Formula, Case, Functional, Remark, Result
(101) face of alpha-cristobalite SiO2 with 2.4 O-bound trimethylsilyl groups and 2.4 OH groups per square nanometre, "surface Si atom (bonded to O and 2 C, and to O of the adsorbate; 1.2 Å below the adsorbate-free surface's top heavy atom) beside reacted O3 (turned into CH3O3 (with CH3 from the slab, on Si)), surface coverage 0.61 nm⁻²", HSE06 ΔSCF on r²SCAN+rVV10 geometries, "its lab check passed, but had no case like this; one of several forms of this termination; other products may be lower", "Si 2p3/2 binding energy (referenced to the vacuum level of the adsorbate-free surface, calibrated to one measured line) 106.56 eV; Si 2p3/2 chemical shift referenced to the substrate's own Si 2p3/2 line -1.31 eV"
bare Si(100) in the p(2×2) buckled-dimer reconstruction, "surface Si atom (bonded to 3 Si, and to N of the adsorbate; 0.4 Å below the adsorbate-free surface's top heavy atom) beside reacted SiH3(NiPr2) (split into C6H16NSi (on Si) and H (on Si)), surface coverage 0.85 nm⁻²", PBEsol ΔSCF on r²SCAN+rVV10 geometries, "its lab check passed, but had no case like this; other products may be lower", "Si 2p3/2 binding energy (referenced to the vacuum level of the adsorbate-free surface, calibrated to one measured line) 105.31 eV; Si 2p3/2 chemical shift referenced to the substrate's own Si 2p3/2 line 0.97 eV"
bare (10-10)-oriented β-Si3N4 surface, "surface Si atom (bonded to 3 N, and to C of the adsorbate; 0.5 Å above the adsorbate-free surface's top heavy atom) beside reacted AlMe2Cl (split into CH3Al (on N), CH3 (on Si) and Cl (on Si)), surface coverage 0.76 nm⁻²", PBEsol ΔSCF on r²SCAN+rVV10 geometries, "its lab check passed, but had no case like this; other products may be lower", "Si 2p3/2 binding energy (referenced to the vacuum level of the adsorbate-free surface, calibrated to one measured line) 107.43 eV; Si 2p3/2 chemical shift referenced to the substrate's own Si 2p3/2 line 0.15 eV"
"bare NiSi(010), in the setting Pnma, whose b is the shortest axis", "surface Si atom (bonded to 4 Ni and Si, and to F of the adsorbate; 0.1 Å above the adsorbate-free surface's top heavy atom) beside reacted CF2 (split into CF (on Ni and Si) and F (on Si)), coverage 0.89 per nm²", r²SCAN ΔSCF on r²SCAN+rVV10 geometries, "its lab check passed, but had no case like this; the thin slab distorts; the surface is metastable, as it has a lower form; other products may be lower", "Si 2p3/2 BE (vs. EF, one-point calibration to experiment) 99.98 eV; Si 2p3/2 chemical shift referenced to the substrate's own Si 2p3/2 line 0.41 eV; initial-state part of BE(Si 2p3/2) − BE(substrate Si 2p3/2) 0.15 eV; Si 2p3/2 final-state shift vs. the substrate line 0.26 eV"
"bare CoSi2(111), ending in a Si-Co-Si trilayer", "surface Si atom (bonded to 3 Co and 3 Si, and to O of the adsorbate; 0.1 Å below the adsorbate-free surface's top heavy atom) beside intact adsorbed H2O, coverage 0.91 per nm²", RPBE ΔSCF on r²SCAN+rVV10 geometries, "its lab check passed, but had no case like this", "Si 2p3/2 BE (vs. EF, one-point calibration to experiment) 99.63 eV; Si 2p3/2 chemical shift referenced to the substrate's own Si 2p3/2 line 0.13 eV"
Si0.5Ge0.5(100)(2×1) surface with one hydrogen atom bonded to each end of every dimer, "surface Si atom (bonded to Si and 2 Ge, and to O of the adsorbate; level with the adsorbate-free surface's top heavy atom) beside reacted MeCHO (turned into C2H5O (with H from the slab, on Si)), surface coverage 0.82 nm⁻²", PBEsol ΔSCF on r²SCAN+rVV10 geometries, one random arrangement of the alloy; other products may be lower, "Si 2p3/2 binding energy (referenced to the vacuum level of the adsorbate-free surface, calibrated to one measured line) 104.75 eV; Si 2p3/2 chemical shift referenced to the substrate's own Si 2p3/2 line 0.67 eV"
clean TiN(100), "Si atom (bonded to 3 H and N, and to N of the surface) of intact adsorbed SiH3(NiPr2), surface coverage 0.86 nm⁻²", r²SCAN ΔSCF on r²SCAN+rVV10 geometries, "its lab check passed, but had no case like this", "Si 2p3/2 BE (vs. EF, one-point calibration to experiment) 101.68 eV"
clean C54-TiSi2(001), "Si atom (bonded to H and 3 C) of intact adsorbed SiHMe3, surface coverage 0.64 nm⁻²", PBEsol ΔSCF on r²SCAN+rVV10 geometries, "its lab check passed, but had no case like this; the thin slab distorts; the surface is metastable, as it has a lower form; at best metastable, as a reacted form is lower", "Si 2p3/2 BE (vs. EF, one-point calibration to experiment) 101.20 eV; Si 2p3/2 chemical shift referenced to the substrate's own Si 2p3/2 line 2.04 eV"
clean (110) surface of tungsten, "Si atom (in C6H17N3Si; bonded to 3 N, and to 2 W of the surface) of reacted SiH(NMe2)3 (split into C6H18N3Si (on W) and H (on W)), surface coverage 0.88 nm⁻²", PBEsol ΔSCF on r²SCAN+rVV10 geometries, "its lab check passed, but had no case like this; other products may be lower", "Si 2p3/2 BE (vs. EF, one-point calibration to experiment) 101.14 eV"
bare Pt(111), "Si atom (in C3H9Si; bonded to 3 C, and to Pt of the surface) of the adsorbed product of the step SiMe3(NMe2) → SiMe3* + NMe2*, coverage 0.94 per nm²", RPBE ΔSCF on r²SCAN+rVV10 geometries, "its lab check passed, but had no case like this; the program warned about the relaxation's electronic state; the product may have lower forms", "Si 2p3/2 BE (vs. EF, one-point calibration to experiment) 99.24 eV"
"Al2O3(0001) (α phase, clean surface)", "Si atom (bonded to 4 O) of intact adsorbed Si(OEt)4, surface coverage 0.73 nm⁻²", r²SCAN ΔSCF on r²SCAN+rVV10 geometries, "its lab check passed, but had no case like this", "Si 2p3/2 binding energy (referenced to the vacuum level of the adsorbate-free surface, calibrated to one measured line) 108.36 eV"
Ru(0001) with a quarter monolayer of atomic oxygen adsorbed at hcp hollows in a (2×2) arrangement, "Si atom (bonded to 3 H and N) of intact adsorbed SiH3(NMe2), surface coverage 0.99 nm⁻²", PBEsol ΔSCF on r²SCAN+rVV10 geometries, "its lab check passed, but had no case like this; at best metastable, as a reacted form is lower", "Si 2p3/2 BE (vs. EF, one-point calibration to experiment) 100.68 eV"
clean (111) surface of copper, "Si atom (in Cl2HSi; bonded to H and 2 Cl, and to 3 Cu of the surface) of reacted SiHCl3 (split into Cl2HSi (on Cu) and Cl (on Cu)), surface coverage 1.14 nm⁻²", PBEsol ΔSCF on r²SCAN+rVV10 geometries, "its lab check passed, but had no case like this; other products may be lower", "Si 2p3/2 BE (vs. EF, one-point calibration to experiment) 100.83 eV"
gaseous dimethylsilane (SiH2Me2), "Si atom (bonded to 2 H and 2 C), isolated molecule", HSE06 ΔSCF on r²SCAN+rVV10 geometries, -, "EB(Si 2p3/2) (E_vac = 0, calibrated to one experimental line) 106.29 eV; Si 2p3/2 core-level shift with respect to Si bound to 4 H atoms in gaseous SiH4 -0.81 eV"
"hydroxylated monoclinic ZrO2(-111), with 4.5 bridging OH per nm²", "Si atom (bonded to 2 N and 2 C) of intact adsorbed SiMe2(NMe2)2, coverage 0.75 per nm²", r²SCAN ΔSCF on r²SCAN+rVV10 geometries, "its lab check passed, but had no case like this; a bond of the surface opens", "Si 2p3/2 binding energy (referenced to the vacuum level of the adsorbate-free surface, calibrated to one measured line) 106.26 eV"
"OH-terminated m-HfO2(-111) (terminal OH: 2.3 nm⁻², bridging OH: 2.3 nm⁻²)", "Si atom (bonded to 3 H and N, and to O of the surface) of intact adsorbed SiH3(NiPr2), surface coverage 0.76 nm⁻²", PBEsol ΔSCF on r²SCAN+rVV10 geometries, "its lab check passed, but had no case like this", "Si 2p3/2 binding energy (referenced to the vacuum level of the adsorbate-free surface, calibrated to one measured line) 105.78 eV"